[HISS] rhombohedral BaOsF6 (space group R-3), (11-20) surface, 3.7 Å film (remark: doubtful: it includes the strain energy of another functional's geometry): surface energy = 0.2 J/m²
[PBEsol] monoclinic CoPt3Ni2 (space group C2/m), (1 0 0) surface, 19.4 Å film: surface energy = 1.9 J/m²
[PBEsol] monoclinic Fe2Pt2PdNi2 (space group C2/m), (0 0 1) surface, 11.7 Å film: surface energy = 2.4 J/m²
[r²SCAN+D4] tetragonal BaIn2Te4 (space group P4/nbm), (1 0 1) surface, 8.1 Å film: surface energy = 0.5 J/m²
[PBEsol] orthorhombic CaAg2Ga (space group Pnma), (1 0 0) surface, 3.9 Å film: surface energy = 1.0 J/m²
[LDA] powellite (CaMoO4), (0 0 1) surface, 8.5 Å film (remark: doubtful: it includes the strain energy of another functional's geometry): surface energy = 0.7 J/m²
[HSE06] rhombohedral KNaHg2Br6 (space group R-3), (11-20) surface, 14.2 Å film (remark: doubtful: the cells may differ in a second way, such as a distortion that only some of them made, so their differences needn't come from the stated change): surface energy = 0.0 J/m²
[PBEsol] CaNi2P4 (space group Fddd), (010) surface, 4.6 Å film: surface energy = 1.1 J/m²
[PET-MAD-S 1.6 (machine-learned potential)] hexagonal ordered YTe0.5Se0.5 (space group P63/mmc), (11-20) surface, 6.1 Å film: surface energy = 0.9 J/m²
[HSE06] Fe2Pd6Cu (space group Fmmm), (100) surface, 3.9 Å film (remark: doubtful: it includes the strain energy of another functional's geometry): surface energy = 1.6 J/m²
[r²SCAN+D3(BJ)] triclinic MgTiO3 (space group P-1), (0 0 1) surface, 10.1 Å film: surface energy = 0.8 J/m²
[vdW-DF-cx] Sc4Ir2Si (space group R-3m), (0001) surface, 14.6 Å film (remark: doubtful: it includes the strain energy of another functional's geometry): surface energy = 1.4 J/m²
[HSE06] trigonal In3AlN3P (space group P3m1), (11-20) surface, 7.1 Å film (remark: doubtful: it includes the strain energy of another functional's geometry): surface energy = 0.6 J/m²
[HSE06] tetragonal Ta5Mo4 (space group I4/mmm), (1 0 0) surface, 4.8 Å film (remark: doubtful: it includes the strain energy of another functional's geometry): surface energy = 3.7 J/m²
[r²SCAN+D3(BJ)] Pd6CuAl2 (space group Fmmm), (001) surface, 18.2 Å film: surface energy = 2.1 J/m²
[PET-OMat-S+D3(BJ) (machine-learned potential)] monoclinic ordered Cd0.6Zn0.4S (space group C2), (1 0 0) surface, 13.4 Å film: surface energy = 1.0 J/m²
[r²SCAN] monoclinic Ti3Nb2Ru5 (space group P2/m), (1 1 0) surface, 8.4 Å film: surface energy = 2.7 J/m²
[r²SCAN] cubic Mn3Rh (space group Pm-3m), (1 1 1) surface, 4.1 Å film (remark: doubtful: it includes the strain energy of another functional's geometry): surface energy = 2.4 J/m²
[HSE06] Rh2ZnB (space group Cmcm), (110) surface, 11.2 Å film (remark: doubtful: it includes the strain energy of another functional's geometry): surface energy = 2.0 J/m²
[PET-OMat-S (machine-learned potential)] ZnTe (space group F-43m), (110) surface, 8.6 Å film: surface energy = 0.2 J/m²; vs experiment: surface energy = 0.56 J/m² ((110) face, fracture energy, fracture experiments)
[PBEsol] cubic MoCoSi (space group F-43m), (1 1 0) surface, 7.8 Å film: surface energy = 2.1 J/m²
[vdW-DF] tetragonal Sr4Mg5La (space group P4/mmm), (1 1 0) surface, 11.5 Å film (remark: doubtful: it includes the strain energy of another functional's geometry): surface energy = 0.7 J/m²
[PBEsol] In3Al2P3Sb2 (space group R3m), (11-20) surface, 8.4 Å film: surface energy = 0.5 J/m²
[HSE06] rhombohedral LaOH (space group R-3m), (11-20) surface, 8.0 Å film: surface energy = 0.8 J/m²
[MACE-MPA-0 (machine-learned potential)] tetragonal Nb6VPd (space group I4/mmm), (1 0 0) surface, 9.1 Å film: surface energy = 2.0 J/m²
[PBEsol] monoclinic ordered TlBr0.8I0.2 (space group C2/m), (1 0 0) surface, 20.3 Å film: surface energy = 0.2 J/m²
[r²SCAN+SOC] tetragonal SrRhGa3 (space group I4mm), (1 0 0) surface, 8.7 Å film (remark: doubtful: it includes the strain energy of another functional's geometry): surface energy = 1.0 J/m²
[HSE06] rhombohedral Sc4PdNi3 (space group R-3m), (10-10) surface, 6.5 Å film (remark: doubtful: it includes the strain energy of another functional's geometry): surface energy = 1.5 J/m²
[LDA] HfTaMn2 (space group P4/mmm), (110) surface, 6.5 Å film (remark: doubtful: it includes the strain energy of another functional's geometry): surface energy = 3.2 J/m²
[PBEsol] GaAlS3 (space group Pnma), (010) surface, 3.6 Å film: surface energy = 0.4 J/m²
[r²SCAN] trigonal BeCdSSe (space group P3m1), (11-20) surface, 9.5 Å film: surface energy = 0.0 J/m²
[PBEsol] Hf2PtSi2 (space group P4/mbm), (100) surface, 9.5 Å film: surface energy = 2.2 J/m²